Computed values

bare Ir(111) substrate, ordered monolayer of the carboxylic acid C8H8O2 (R-COOH → RCOO* + ½ H2, R = benzyl), Γ = 3.93 molecules nm⁻², 2/cell; BEEF-vdW on rev-vdW-DF2 geometries (remark: not checked against measurements); bare-substrate work function: 5.71 eV